{"formula": "OH/H-terminated Si(100)-(2×1) (one of each per dimer, all OH on the same side of the dimer row)", "case": "band of the Si-O stretch of O bonded to Hf and Si (mixed with the antisymmetric Hf-O stretch of O bonded to Hf and Si; the lower in wavenumber of 2 such; one mode per cell) at the reacting site after the step O-H* + O-HfCl3* → (O)2HfCl2* + HCl (earlier: HfCl4 binds at O-H and loses Cl as HCl), 1.2 nm² cell", "xc": "PBEsol", "remark": "not checked against measurements; the product may have lower forms", "IR intensity per cell from the dynamic dipole normal to the surface [km/mol]": 0.5}
{"formula": "α-cristobalite SiO2(101) slab bearing 4.9 single silanols (≡Si-OH) per square nanometer of surface", "case": "band of the torsion of OH bonded to Si (mixed with the bend of OH bonded to Hf; one mode per cell) at the reacting site after the step O-Hf(C5H5)(OH)2* + H2O → O-Hf(OH)3* + CpH (earlier: HfCp(NMe2)3 binds at O-H and loses NMe2 as HNMe2, then H2O replaces the grafted group's NMe2 with OH, releasing HNMe2 (twice)), 1.6 nm² cell", "xc": "PBEsol", "remark": "not checked against measurements; the product may have lower forms; rough, from few k-points", "IR intensity per cell summed over both in-plane directions [km/mol]": 100}
{"formula": "hydroxylated (-111) face of monoclinic-phase HfO2 with singly coordinated OH at 2.3 nm⁻² and bridging OH at 2.3 nm⁻²", "case": "band of the rock of CH3 bonded to In (the lower in wavenumber of 2 such; 2 modes per cell) at the reacting site after the step O-H* + InMe3 → O-InMe2* + CH4, 1.3 nm² cell", "xc": "r2SCAN+rVV10", "remark": "not checked against measurements; noisy force constants; the product may have lower forms", "IR intensity per cell from the dynamic dipole normal to the surface [km/mol]": 2.3}
{"formula": "amorphous InGaZnO4 with 6.9 OH per nm²", "case": "band of the antisymmetric Zn-O stretch of O bonded to two Zn and Zr (one mode per cell) at the reacting site before the step O-ZrCl3* + H2O → O-ZrCl2(OH)* + HCl (earlier: ZrCl4 binds at O-H and loses Cl as HCl), 1.2 nm² cell", "xc": "PBEsol", "remark": "not checked against measurements; one small patch, and a learned potential made the glass; other bonds also changed, which the equation doesn't show; less sure, as it couples to atoms that were held", "IR intensity per cell from the dynamic dipole normal to the surface [km/mol]": 0.6}
{"formula": "β-Si3N4(0001) with 6.0 NH2 and 6.0 NH per nm²", "case": "band of the scissor of NH2 bonded to Hf and Si (3 modes per cell) at the reacting site after the step N-H* + HfCl4 → N-HfCl3* + HCl, 1.5 nm² cell", "xc": "rev-vdW-DF2", "remark": "not checked against measurements; the product may have lower forms", "IR intensity per cell from the dynamic dipole normal to the surface [km/mol]": 28}
{"formula": "fluorinated α-Al2O3(1-102), with 8.2 terminal F and 8.2 bridging F per nm²", "case": "band of the Al-F stretch of F bonded to Al (the higher in wavenumber of 2 such; one mode per cell), 1.2 nm² cell", "xc": "PBEsol", "remark": "not checked against measurements; rough, from few k-points", "IR intensity per cell summed over both in-plane directions [km/mol]": 4.6}
{"formula": "clean (110) surface of molybdenum", "case": "band of the up-and-down vibration of H bonded to three Mo (mixed with the in-plane vibration of H bonded to three Mo; the lower in wavenumber of 2 such; one mode per cell) at the reacting site after the step SiH3* → SiH2* + H* (earlier: SiH4 dissociates at its bond to H), 1.1 nm² cell", "xc": "PBEsol", "remark": "not checked against measurements; the product may have lower forms", "IR intensity per cell from the dynamic dipole normal to the surface [km/mol]": 0.0}
{"formula": "clean (110) surface of tantalum", "case": "band of the bend of CH bonded to two C and two Ta (mixed with the C-C stretch of CH bonded to two C and two Ta; the 7th highest in wavenumber of 9 such; one mode per cell) at the reacting site after the step RuCp2 → Ru(C5H5)* + C5H5*, 1.2 nm² cell", "xc": "PBEsol", "remark": "not checked against measurements; the product may have lower forms", "IR intensity per cell from the dynamic dipole normal to the surface [km/mol]": 1.9}
{"formula": "bare Ru(0001)", "case": "band of the antisymmetric deformation of CH3 bonded to N (mixed with the umbrella of CH3 bonded to N; the lower in wavenumber of 2 such; 4 modes per cell) at the reacting site after the step Ta(NMe2)5 → Ta(NMe2)4* + NMe2*, 1.0 nm² cell", "xc": "rev-vdW-DF2", "remark": "not checked against measurements; the product may have lower forms", "IR intensity per cell from the dynamic dipole normal to the surface [km/mol]": 0.2}
{"formula": "Ir(111), with a quarter layer of O in fcc hollows (2×2)", "case": "band of the symmetric Ir-O stretch of OH bonded to two Ir (one mode per cell) at the reacting site after the step Ru(EtCp)2 → C14H17Ru* + H* (Ru(EtCp)2 dissociates at a C-H bond of an ethyl's CH3), 1.0 nm² cell", "xc": "r2SCAN+rVV10", "remark": "not checked against measurements; the product may have lower forms", "IR intensity per cell from the dynamic dipole normal to the surface [km/mol]": 1.6}
{"formula": "clean (110) surface of tungsten", "case": "band of the Mo-Cl stretch of Cl bonded to Mo (one mode per cell) at the reacting site after the step MoO2Cl2 → MoO2Cl* + Cl*, 1.1 nm² cell", "xc": "rev-vdW-DF2", "remark": "not checked against measurements; the product may have lower forms", "IR intensity per cell from the dynamic dipole normal to the surface [km/mol]": 30}
{"formula": "clean InAs(110)", "case": "band of the antisymmetric deformation of CH3 bonded to N (3 modes per cell) at the reacting site after the step SiMe3(NMe2) → SiMe3* + NMe2*, 1.6 nm² cell", "xc": "PBEsol", "remark": "not checked against measurements; the product may have lower forms; rough, from few k-points", "IR intensity per cell summed over both in-plane directions [km/mol]": 60}